Computed values

Within r2SCAN+rVV10, TiCl₄ adsorption on fluorinated bixbyite In₂O₃(111), bridging F coverage 3.4 nm⁻² (molecularly adsorbed at 0.56 per nm²) (remark: a bond of the surface opens) is found to have a shortest interfacial Cl-In bond, adsorbate Cl to substrate In of 2.53 Å, a shortest interfacial Ti-O bond, adsorbate Ti to substrate O of 1.93 Å, a shortest interfacial Ti-F bond, adsorbate Ti to substrate F of 1.87 Å and a largest change in Ti–Cl bond distance upon adsorption of 0.348 Å.

TiCl4 adsorbed on bare In0.5Ga0.5As(110) (coverage 0.69 per nm², intact) was studied in r2SCAN+rVV10 (remark: the alloy is an ordered stand-in), where its shortest interfacial Cl-In bond, adsorbate Cl to substrate In equals 2.68 Å, its shortest interfacial Ti-As bond, adsorbate Ti to substrate As equals 2.51 Å, its shortest interfacial Cl-Ga bond, adsorbate Cl to substrate Ga equals 2.47 Å and its largest change in Ti–Cl bond distance upon adsorption equals 0.256 Å.